Crystal & System & Functional & Remark & Result \\
\hline
CoSi$_{2}$(111) without adsorbates, its outer trilayer consisting of one Co plane between two Si planes & surface Co atom (bonded to 7 Si, and to Ti of the adsorbate; 0.5 Å below the adsorbate-free surface's top heavy atom) beside intact adsorbed TiI4, coverage 0.91 × 10¹⁴ cm⁻² & PBEsol ΔSCF on r2SCAN+rVV10 geometries & its lab check passed, but had no case like this; partly dissociated, with a bond stretched by over 18%; at best metastable, as a reacted form is lower & Co 2p3/2 core-level shift with respect to the substrate line 0.26 eV \\
gaseous BS & name: boron monosulfide & binary-encounter-Bethe (BEB) theory on Hartree-Fock orbitals with an ωB97M-V threshold & not checked against measurements & total EI cross section (12 eV) 0.209 Å² \\